Calculated properties

SnGe3S7Se in P3m1 / PET-OMAD-S+D3(BJ) (machine-learned potential) / E$_{form}$: -0.4 eV/atom
PbSiGe$_{6}$ in No. 38 / r²SCAN / E$_{form}$: 0.1 eV/atom
θ-aluminum oxide in No. 12 / SevenNet-0+D3(BJ) (machine-learned potential) / E$_{form}$: -3.1 eV/atom; vs experiment: Al2O3 (α, R-3c): formation enthalpy = -399 kcal/mol (298 K)
AgCuAl in No. 44 / r²SCAN / E$_{form}$: -0.1 eV/atom
CoCu3Al2 in R-3m / PET-OMat-S (machine-learned potential) / E$_{form}$: 0.2 eV/atom
Ta3NbAsP3 in Cm / LAK (remark: doubtful: it includes the strain energy of another functional's geometry) / E$_{form}$: -0.9 eV/atom
CdHgTe$_{2}$ in No. 156 / PBE / E$_{form}$: -0.3 eV/atom
Th2CoAu3 in P-6m2 / r²SCAN / E$_{form}$: -0.5 eV/atom
MgCdSi2As4 in I-4 / PBE+D3 / E$_{form}$: -0.2 eV/atom
Cd$_{4}$HgTe$_{2}$Se$_{3}$ in No. 8 / rSCAN (remark: doubtful: it includes the strain energy of another functional's geometry) / E$_{form}$: -0.6 eV/atom
ZrTa2C3 in P-3m1 / vdW-DF-cx (remark: doubtful: it includes the strain energy of another functional's geometry) / E$_{form}$: -0.9 eV/atom
Zr$_{2}$CN in No. 166 / WC (remark: doubtful: it includes the strain energy of another functional's geometry) / E$_{form}$: -1.5 eV/atom
RuCuBC in Amm2 / rev-vdW-DF2 (remark: doubtful: it includes the strain energy of another functional's geometry) / E$_{form}$: 0.4 eV/atom
W$_{2}$MoS$_{6}$ in No. 8, free-standing 2D crystal, layer count 1 / PET-MAD-S 1.6+D3(BJ) (machine-learned potential) / E$_{form}$: -0.9 eV/atom
PtAsBr in P3m1, sheet, 1 layer / PBE (remark: doubtful: it includes the strain energy of another functional's geometry) / E$_{form}$: -0.3 eV/atom
Zr2TiN3 in P2/m / PET-OMAD-S (machine-learned potential) / E$_{form}$: -1.9 eV/atom